* tetragonal Cu5Ta (110) surface in P4/mmm, film 7.7 angstroms in thickness: EAM (force field) surface energy 1.67 J m-2
* monoclinic CoY2Si2 (010) surface in C2/m, film 8.2 angstroms in thickness: PBEsol surface energy 1.84 J m-2
* tetragonal Zn2CuAg (100) surface in I-4m2, film 7.4 angstroms in thickness: SCAN+rVV10 (remark: doubtful: it includes the strain energy of another functional's geometry) surface energy 1.47 J m-2
* tetragonal Ag2Pd (001) surface in I4/mmm, film 5.9 angstroms in thickness: SCAN+rVV10 surface energy 1.28 J m-2